{"formula": "CsSnBr3", "sg": "R-3m", "xc": "r2SCAN meta-GGA", "atomic volume [Å3/atom]": 39.5}